{"compound": "Fe₂V₃", "space_group": "P4/mmm", "method": "PET-OMat-S (machine-learned potential)", "volume [Å³ per atom]": 12.2}